{"compound": "ZrNbAlC", "space_group": "P-3m1", "system": "Si substituting for Al, 1 in 8", "method": "LDA", "remark": "doubtful: it includes the strain energy of another functional's geometry", "substitution energy [eV]": -0.43}
{"compound": "2H-Ge", "system": "substitutional hydrogen dopant, 1 in every 48 substituted", "method": "PET-OMat-S (machine-learned potential)", "substitution energy [eV]": 2.01}
{"compound": "HfRh3B", "space_group": "No. 221", "system": "zirconium dopant on a hafnium site, 1 in every 7 substituted", "method": "r²SCAN", "substitution energy [eV]": 0.08}
{"compound": "SrYIr4", "space_group": "F-43m", "system": "La substituting for Sr, 1 in 4", "method": "LDA", "substitution energy [eV]": -1.21}
{"compound": "cubic Laves phase PuPt2", "system": "titanium dopant on a plutonium site, 1 in every 8 substituted", "method": "LDA", "remark": "doubtful: it includes the strain energy of another functional's geometry", "substitution energy [eV]": 1.27}
{"compound": "FrVN2", "space_group": "No. 227", "system": "tantalum dopant on a vanadium site, 1 in every 8 substituted", "method": "r2SCAN+SOC", "substitution energy [eV]": -0.65}
{"compound": "Pd7GaAs2Te2", "space_group": "No. 139", "system": "iodine dopant on a tellurium site, 1 in every 4 substituted", "method": "r²SCAN", "remark": "doubtful", "substitution energy [eV]": 0.38}
{"compound": "ScCuGe", "space_group": "No. 157", "system": "tin dopant on a germanium site (next to 3 Cu and 6 Sc), 1 in every 9 substituted", "method": "LDA", "remark": "doubtful: it includes the strain energy of another functional's geometry", "substitution energy [eV]": 0.94}